Computed values

[r2SCAN on HSE06 geometries] α-quartz SiO2, As_Si–P_Si, charge -1, spin 1/2, about C1 symmetry, nucleus: O with 1 P at 1.45 Å, 2.76 Å from the atom with the most spin (remark: this charge is never the stable one; in a test radical the isotropic part was over 25% off the all-electron value): isotropic hyperfine parameter a for ¹⁷O = -56.5 MHz, uniaxial hyperfine constant b of the oxygen-17 nucleus (A∥ = a + 2b) = -3.27 MHz